DFT results

With r²SCAN molecular dynamics, we obtain for the O PKA in indium gallium zinc oxide InGaZnO₄ (layered, Ga/Zn-ordered structure, axes b < a < c, bonded to 1 Ga and 3 In, 182-atom cell at 0 K, kicked along [-1 0.76 0.51], 20° from pointing at a bonded neighbour, on a line that passes 0.8 Å from the In atom 2.1 Å ahead, one trajectory after a recoil of 29.7 eV) (remark: may be off, as a trajectory didn't conserve energy well) a distance between the recoiling atom and its original site 312.67 fs into the recoil of 4.38 Å, a distance between the recoiling atom and its original site 470.16 fs into the recoil of 4.38 Å and a distance between the recoiling atom and its original site 702.66 fs into the recoil of 4.28 Å.

With r²SCAN+rVV10, we obtain for H adsorbed on clean Rh(100), coverage 3.5 nm⁻² (simulation cell with a 1.15 nm² cross-section parallel to the surface) (remark: its electronic state is in doubt) a mean atoms-in-molecules (AIM) charge by Bader partitioning for added H with Rh coordination number 2 of -0.16 e and a d_H-Rh (avg.), added H bound to 2 Rh of 1.752 Å.

Calculations on lanthanum interstitial in amorphous Si₄O₅N₂ (Fermi energy at midgap) with DD-PBE0 on r²SCAN geometries (remark: not checked against measurements; a learned potential made the glass) yield a lowest-energy charge state of 1 e.

With r²SCAN on r²SCAN+rVV10 geometries, we obtain for a surface O atom (bonded to H and Si, and to In of the adsorbate; 0.1 Å above the adsorbate-free surface's top heavy atom) beside the adsorbed product of the step O-InMe2* → O-In(CH2)* + CH4 (earlier: InMe3 binds at O-H and loses Me as CH4) on low-cristobalite SiO₂ (101) facet terminated by single silanols at 4.9/nm² (coverage 0.61 × 10¹⁴ cm⁻²) (remark: the product may have lower forms) a ground-state q_Bader(O) of -1.48 e and a Q_Bader of O (final state, incl. core-hole charge) of -0.88 e.

With rev-vdW-DF2, we obtain for Cp adsorbed on Si-terminated Mo5Si3(110) (remark: this method missed its lab check) a formation energy with CH₄(g) and H₂(g) as reference states of 5.19 eV.

Calculations on the aqueous oxidation of the Ge-Ge bond of GeH(GeH3)(OH)-GeH3 (a cluster model of germanium) by H2O2 with HF (3 further explicit waters, etchant at 1 mol/L, its parts already together, multistep oxidation) with B3LYP-D4/C-PCM (remark: this method missed its lab check; ωB97M-V's barriers for Ge and SiGe are far above those from measured etch rates) yield a free energy difference at 25 °C between the two points that fix the ωB97M-V barrier (upper minus lower) of 113.5 kJ mol⁻¹.

Calculations on a 4-atom Ta cluster on β-Si3N4(10-10) with 4.5 NH2 and 4.5 NH per nm² (lowest form found, unreacted with the surface) with HSE06+D3(BJ)//r²SCAN+rVV10 (remark: the same calculation in r2SCAN+rVV10 missed its lab check; may include a change of the surface itself; rests on an intact structure that is metastable against reacting with the surface) yield an average adatom–adatom binding energy per atom of the cluster, isolated-adatom reference (positive = attractive) of 2.85 eV, a cohesive energy per atom of the adsorbed cluster, including its bonding to the surface, vs. free atoms (positive = bound) of 4.75 eV and a fragmentation energy into adsorbed clusters of 2 and 2 atoms of 5.24 eV.

Calculations on the recoil ejection of GaCl from the surface of GaN(0001), with three Cl for every four top Ga atoms (kick along the outward normal to the group GaCl as a whole with ligands that it shared with its neighbours, which has 3 Ga-N, 1 Ga-Cl and 1 Cl-Ga bonds to the surface and whose Ga lies 2.12 Å below the highest atom, 1.05 nm² cell at 0 K) with r²SCAN (remark: not checked against measurements) yield an energy cost of removing a neutral GaCl group with both fragment and surface held rigid of 7.63 eV.

Calculations on HBr/HfSi(210) (Si termination, lattice parameters b < c < a) with detailed balance with unit sticking on rev-vdW-DF2 (remark: this method missed its lab check on binding energies) yield a common logarithm of the desorption rate coefficient k_des in s⁻¹ at 200 °C of 8.8, a common logarithm of the desorption rate coefficient k_des in s⁻¹ at 300 °C of 9.8 and a common logarithm of the desorption rate coefficient k_des in s⁻¹ at 400 °C of 10.4.

With HSE06 ΔSCF on r²SCAN+rVV10 geometries, we obtain for a C atom (in a molecule with no bond to the surface; bonded to 3 H and N; one of 6 alike) of intact adsorbed HfCp(NMe2)3 on clean (100) surface of MgO (coverage 0.71 × 10¹⁴ cm⁻²) (remark: its lab check passed, but had no case like this) an E_B(C 1s) (adsorbate-free surface E_vac = 0, calibrated to one experimental line) of 290.48 eV.

With r²SCAN+rVV10, we obtain for a bilayer of GaSe-type GaInS2 (S-Ga-In-S from the bottom) on HfSe2 with its upper layer shifted 1/6 of the cell's long diagonal from AbC CbbC stacking (A/B/C positions listed from the lowest plane, anions capitalized, commensurate cell from straining to a common lattice, AbC AccA is at 1/3) (remark: not checked against measurements) an energy relative to AbC AccA stacking of 47.21 meV per unit cell, a spacing of the atomic planes bounding the van der Waals gap of 3.503 Å and an electrostatic potential difference (vacuum above minus vacuum below) of -303.5 mV.

With HSE06 on r²SCAN geometries, we obtain for an O atom (bonded to 1 In and 2 Zn; 2.78 Å from the defect) at two interstitial H from a split H2 (charge 0; as one H on metal and a hydroxyl; the metals nearest to either H are Zn at 1.7 Å, Zn at 2.0 Å, In at 2.5 Å, In at 2.6 Å and In at 2.6 Å) in amorphous phase of In-Ga-Zn-O with 5:1:3 cation stoichiometry (remark: such values missed their lab check; a learned potential made the glass) a ¹⁷O quadrupolar coupling constant C_Q of 3.77 MHz.

Calculations on an O vacancy plus H close to the interface between Al₂O₃ and the (0001) face of GaN (N-face (0001̄) GaN/a-Al₂O₃ interface 2, 1.1 Å into the Al₂O₃) with HSE (remark: one site in one model; the passivant doesn't stay bonded at the defect; its depth differs with its charge; this method missed its lab check) yield a one third of the trace of the 27Al hyperfine tensor A, atom with the most spin, charge state +2 of 399.8 MHz.

Calculations on an O vacancy with added H near the interface of Hf0.5Zr0.5O2/SiO2 on Si(001) (0.1 Å into the amorphous SiO2 from interface 2, the first interface of SiO2 with Hf0.5Zr0.5O2) with HISS (remark: one site in one model; one charge is only metastable; the passivant doesn't stay bonded at the defect; its depth differs with its charge; the same calculation in HSE06 missed its lab check) yield an ε(+3/+1) − E_VBM, Si of -0.36 eV and an ε(+2/+1) − E_VBM, Si of -1.54 eV.

Calculations on MgAl2O4 (Fd-3m) (spinel structure, in tension along [111], other stresses relaxed) with r²SCAN yield a volume strain ε_V in tension at ε = 15% of 11.3 %, a volume strain ε_V in tension at ε = 17.5% of 14.0 %, a volume strain ε_V in tension at ε = 20% of 17.0 %, a volume strain ε_V in tension at ε = 22.5% of 19.9 % and a volume strain ε_V in tension at ε = 25% of 23.0 %.

With r²SCAN+rVV10, we obtain for Ba/Mo co-substituted Pca2₁ ZrO₂ (Ba on 3.12% of cation sites, Mo on 3.12% of cation sites) (zero stress, single Zr₃₀BaMoO₆₄ SQS, single domain, axis 1 ∥ long axis, axis 3 ∥ P (fluorite reference)) (remark: not checked against measurements) a 33 component of the piezoelectric stress tensor e of -2.23 C/m², a 31 component of the piezoelectric stress tensor e of -3.01 C/m², a 32 component of the piezoelectric stress tensor e of -2.17 C/m², a 15 component of the piezoelectric stress tensor e of -0.34 C/m² and a 24 component of the piezoelectric stress tensor e of 0.87 C/m².

Calculations on an antiparallel bilayer of CdCl2 on ZrSe2 with its upper layer shifted 5/12 of the cell's long diagonal from AbC CbA stacking (upper-case anion and lower-case cation sites, lettered from below, strained to a common lattice, AbC AcB located at 1/3) with r²SCAN+rVV10 (remark: not checked against measurements) yield an energy measured from that of the AbC AcB stacking sequence of 9.14 meV per unit cell, a spacing of the atomic planes bounding the van der Waals gap of 3.149 Å and an electrostatic potential difference (vacuum above minus vacuum below) of 58.6 mV.

With LAK on r²SCAN geometries, we obtain for an O atom (bonded to 3 Ga; 3.65 Å from the defect) at interstitial H (charge -1; as H on metal; nearest metals Ga at 1.5 Å, Ga at 2.7 Å, Ga at 2.9 Å, In at 3.2 Å and Ga at 3.3 Å) in indium gallium oxide (amorphous, 1 In per 5 Ga) (remark: such values missed their lab check; a learned potential made the glass; usually not the lowest form at this charge; includes a lasting rearrangement of the glass) a ¹⁷O quadrupolar coupling constant C_Q of 5.39 MHz.

With r²SCAN-D4//rev-vdW-DF2, we obtain for solid Ga(acac)3 (molecular crystal, space group P21/c, 4 formula units per primitive cell, hypothetical packing copied from the Al analogue) (remark: the same calculation in rev-vdW-DF2 missed its lab check on differences between like compounds; melting and decomposition are ignored; this method overstates metal-organics' vapor pressures, on average over tenfold; a very soft mode may overstate the entropy and pressure) a log10(p_vap/Pa) at 25 °C of -2.4 and a log10(p_vap/Pa) at 75 °C of 0.9.

With HSE06 ΔSCF on r²SCAN+rVV10 geometries, we obtain for an N atom (bonded to 2 C and Ti, and to Ga of the surface; one of 2 alike) of intact adsorbed Ti(NMe2)4 on clean (110) surface of GaAs (coverage 0.74 × 10¹⁴ cm⁻²) (remark: its lab check passed, but had no case like this) an E_B(N 1s) (adsorbate-free surface E_vac = 0, calibrated to one experimental line) of 403.68 eV.

Calculations on the Co(CH₂CHCH₂)(CO)₃ + TiCl₄ → CoCl(CO)₃ + Ti(CH₂CHCH₂)Cl₃ ligand-exchange transition state in the gas phase (step 1 of 2 on the singlet surface) with ωB97X-D3(BJ) yield an absolute value of the imaginary frequency of 53 cm⁻¹ and a sum of Hirshfeld charges on the atoms of the first reactant of -0.03 e.

With ωB97M-V//r²SCAN+rVV10, we obtain for SiF₄ on the pristine bixbyite Y₂O₃ (111) surface (coverage 0.52 per nm², reacted: split into SiF3 (on O and Y) and F (on Y), 1 Si-F bond opened) (remark: not checked against measurements; other products may be lower) a reactive adsorption energy relative to the gas-phase molecule (negative = exothermic) of -3.18 eV.

With RPBE//rev-vdW-DF2, we obtain for Si-precovered Mo(110) (10.7 Si per nm²) with adsorbed MoOF₄ (1.12 nm² of surface per periodic cell) (remark: the same calculation in rev-vdW-DF2 missed its lab check on clean surfaces) a ΔE_ads (negative for stable adsorption) of -0.23 eV.

With rev-vdW-DF2, we obtain for the AlI₃* → AlI₂* + I* step on a θ-CuAl₂(101) slab with mixed Al/Cu termination (remark: this method missed its lab check) an activation energy from the adsorbed reactant of 0.01 eV and an apparent activation barrier, referenced to the gas-phase reactant of -1.93 eV.